First-principles data

| crystal | system | functional | remark | Rh 3d5/2 binding energy (referenced to the Fermi level, calibrated to one measured line) [eV] | XPS chemical shift of Rh 3d5/2 from the substrate component [eV] | initial-state contribution to the substrate-referenced rhodium 3d5/2 binding-energy shift [eV] | final-state term of ΔE_B(Rh 3d5/2) relative to the substrate peak [eV] |
|---|---|---|---|---|---|---|---|
| bare Rh(111) slab | surface Rh atom (bonded to 9 Rh, and to Cl and Si of the adsorbate; 0.1 Å above the adsorbate-free surface's top heavy atom) beside reacted SiH2Cl2 (split into Cl2Si (on Rh) and 2 × H (on Rh)), surface concentration Γ = 1.01 nm⁻² | r2SCAN ΔSCF on r2SCAN+rVV10 geometries | its lab check passed, but had no case like this; other products may be lower | 306.95 | -0.27 | -0.35 | 0.08 |